Calculated properties

- CuEuO6Te (space group P-31c, #163), at 300 K: DFT (r2SCAN) lattice thermal conductivity within one 100 nm grain (a) 6.5 W/(m K), lattice thermal conductivity within one 100 nm grain (b) 6.5 W/(m K), lattice thermal conductivity within one 100 nm grain (c) 5.2 W/(m K)
- CuAl (space group Pmma): DFT (r2SCAN) vibrational free energy (50 K) 39 meV/atom, vibrational free energy (100 K) 36 meV/atom, vibrational free energy (200 K) 22 meV/atom, vibrational free energy (298 K) -3 meV/atom, vibrational free energy (600 K) -120 meV/atom, vibrational free energy (1000 K) -335 meV/atom